Co at the Σ3(111)[1-10] coherent twin boundary in fcc Rh, replacing Rh, 3.2 solute atoms per nm² by LDA => μ(Co solute) 1.64 Bohr magnetons
Co on the Ni site at the Σ3 (111)[1-10] symmetric tilt grain boundary of CsCl-type NiAl, 7.04 at/nm² of solute by r2SCAN (remark: the functionals differ on the solute's moment) => μ(Co solute) 0.88 Bohr magnetons